First-principles data

- orthorhombic ordered In<sub>0.25</sub>Al<sub>0.75</sub>As<sub>0.25</sub>Sb<sub>0.75</sub> in Pmm2, on the lattice of InAl3PSb3: DFT-PBEsol elastic Debye temperature 266.3 K
- monoclinic Al<sub>5</sub>N<sub>3</sub>As<sub>2</sub> in Cm: MACE-MPA-0 (machine-learned potential) elastic Debye temperature 528.1 K